## La₅AgTi₂O₇S₅ (space group Pnma)
r2SCAN results
average Bader volume per Ag atom: 20.6 Å3
average Bader volume per La atom: 19.2 Å3
average Bader volume per Ti atom: 7.5 Å3
average Bader volume per O atom: 13.3 Å3
average Bader volume per S atom: 26.8 Å3

## EuHBr (space group P4/nmm)
r2SCAN results
Eu 5d PDOS per atom integrated over occupied states: 1.2
mean energy of the filled europium 5d states measured from the valence band edge: -4.63 eV
Eu 4f PDOS per atom integrated over occupied states: 7.0
mean energy of the filled europium 4f states measured from the valence band edge: -0.12 eV
H 1s PDOS per atom integrated over occupied states: 1.2
mean energy of the filled hydrogen 1s states measured from the valence band edge: -4.03 eV